Calculations on Li on Al's site in alpha-Al2O3 (R-3c) (charge -1, spin 1/2, about C1 symmetry, nucleus: O with 3 Al at 1.79 to 1.90 Å and 1 Li at 1.90 Å, 2.95 Å from the atom with the most spin) with r2SCAN on HSE06 geometries yield a nuclear quadrupole coupling constant of ¹⁷O of 2.81 MHz and a Voronoi atomic spin population ρ of 0.030 electrons.

With r2SCAN on HSE06 geometries, we obtain for Bi on Hf's site in monoclinic HfO2 (P21/c) (charge 0, spin 1/2, about C1 symmetry, nucleus: O with 2 Hf at 2.06 to 2.07 Å and 1 Bi at 2.19 Å, 2.19 Å from the atom with the most spin) (remark: this charge is never the stable one; the sign means little, as η is near 1) a nuclear quadrupole coupling constant of ¹⁷O of -2.20 MHz.

With r2SCAN on HSE06 geometries, we obtain for Zr-site La in monoclinic zirconium oxide (charge +2, spin 3/2, about C1 symmetry, nucleus: O with 3 Zr at 2.09 to 2.27 Å and 1 O at 2.31 Å, 8.04 Å from the atom with the most spin) (remark: a lower, rearranged state exists) a nuclear quadrupole coupling constant of ¹⁷O of -6.56 MHz and a Voronoi atomic spin population ρ of 0.408 electrons.

Calculations on a pair made of Hf-site Ta and a vacancy on the O sublattice in hafnium zirconate (Pc) (polar orthorhombic phase, Hf and Zr in alternate (001) planes, charge -2, spin 1/2, on the O site with 1 Hf and 2 Zr at a mean 2.11 Å, about C1 symmetry, nucleus: O with 2 Hf at 2.13 to 2.24 Å and 2 Zr at 2.16 to 2.24 Å, 5.15 Å from the atom with the most spin) with r2SCAN on HSE06 geometries yield a nuclear quadrupole coupling constant of ¹⁷O of -1.39 MHz and a Voronoi atomic spin population ρ of 0.009 electrons.

With PBEsol on HSE06 geometries, we obtain for a pair made of O-site N and Hf-site Y in zircon-type hafnium orthosilicate (charge 0, spin 1, about Cs symmetry, nucleus: O with 1 Si at 1.60 Å and 2 Hf at 2.12 to 2.27 Å, 2.7 Å from the atom with the most spin, mean of 2 alike) (remark: the sign means little, as η is near 1) a nuclear quadrupole coupling constant of ¹⁷O of -2.09 MHz.

Calculations on Si-site P in zircon (ZrSiO4) (charge 0, spin 1/2, about Cs symmetry, nucleus: O with 1 P at 1.55 Å and 2 Zr at 2.24 to 2.35 Å, 4.35 Å from the atom with the most spin, mean of 2 alike) with r2SCAN on HSE06 geometries (remark: this charge is never the stable one) yield a nuclear quadrupole coupling constant of ¹⁷O of -5.38 MHz and a Voronoi atomic spin population ρ of 0.002 electrons.

With r2SCAN on HSE06 geometries, we obtain for a pair made of In-site Al and O-site N in bixbyite indium sesquioxide (charge +2, spin 1/2, on the In site with 6 O at a mean 2.19 Å, about C1 symmetry, nucleus: O with 1 N at 1.37 Å and 2 In at 2.28 to 2.36 Å, 1.37 Å from the atom with the most spin) a nuclear quadrupole coupling constant of ¹⁷O of -11.2 MHz and a Voronoi atomic spin population ρ of 0.206 electrons.

Calculations on Ti-site Cr in anatase titania (charge -1, spin 3/2, about D2d symmetry, nucleus: O with 2 Ti at 1.90 to 1.91 Å and 1 Cr at 1.98 Å, 1.98 Å from the atom with the most spin, mean of 2 alike) with r2SCAN on HSE06 geometries yield a nuclear quadrupole coupling constant of ¹⁷O of 1.72 MHz and a Voronoi atomic spin population ρ of 0.019 electrons.